First-principles data

Formula  Symmetry  System  Functional  Remark  Result
an extra Sr atom in hydrogenated amorphous silicon carbonitride (SiCN:H) with 39% H  -  Fermi level at mid-gap  r2SCAN+rVV10 on r2SCAN geometries  not checked against measurements; the glass is a bond-switching model; no lower charge was tried  preferred charge state 0.00 e
hexagonal carborundum  P6_3mc  substitutional P on the Si site at the C core of the basal 30° Shockley partial dislocation, 4H polytype, Burgers vector 1/3⟨1-100⟩, line along ⟨11-20⟩, glide plane (0001), core structure: glide set, with its core atoms paired along the line, one defect per 12.3 Å of line  HSE06 on r2SCAN geometries  not checked against measurements  lowest-formation-energy charge state in the dislocation core, E_F at midgap 1 e; ground-state charge of the defect in bulk material away from the dislocation, E_F at the middle of the band gap 1 e; (+1/0) transition level above the bulk valence band maximum for the defect at the dislocation core 1.82 eV; (0/-1) transition level above the bulk valence band maximum for the defect at the dislocation core 1.87 eV